First-principles data

## AgMn2GaTe4 (space group I-42m)
PBEsol results
volume: 29.2 Å³/atom

## CrPd2Zn (space group Fmmm)
r2SCAN results
bulk modulus: 148 GPa

## NbTiRuC (space group P-6m2)
r2SCAN results
theoretical density: 7.998 g/cm3
mean NN distance: 2.284 Å
lattice constant a: 3.024 Å
c-axis lattice parameter: 13.31 Å
mean bond length between the Ti site and its 3 nearest neighbours: 2.124 Å

## CaMg2Ga2N4 (space group Cm)
r2SCAN+SOC results
volume: 12.5 Å³/atom

## SrLaCo2N2 (space group P-4m2)
r2SCAN results
remark: doubtful: a missing or small moment may come from starting with too little spin, or none
lowest zone-centre optic mode frequency (negative when imaginary): 96.65 cm^-1

## Li3H3I2ClBr3 (space group Cm), -0.5% biaxial strain in the (001) plane
HSE06 results
calculated energy band gap: 5.07 eV

## Ni5Sn (space group C2/m)
PET-OMat-S (machine-learned potential) results
bulk modulus: 177 GPa

## GeBi4Te7 (space group P-3m1), uniaxial [11-20] strain of -1.6%
r2SCAN+rVV10 results
volume: 33.3 Å³/atom

## Ni5AsTe2 (space group I4/mmm)
r2SCAN+rVV10 results
volume: 16.1 Å³/atom

## Au2AgIn (space group I4/mmm)
r2SCAN results
mean density of states in a window of roughly ±0.2 eV centred on EF: 0.276 states/eV per atom
average Fermi velocity: 13.77 10⁵ m/s

## ordered MgSe0.5Te0.5 (space group R-3m), at p = 1 GPa
LDA results
volume: 21.9 Å³/atom

## Ru2PtAg (space group Pmmm)
PET-OMAD-S (machine-learned potential) results
remark: without LO-TO splitting
maximum zone-center phonon frequency (no LO-TO splitting): 226 cm^-1